First-principles data

Mo6GaSb (Pm-3)
functional: DFT (PBE)
formation energy: -0.03 eV/atom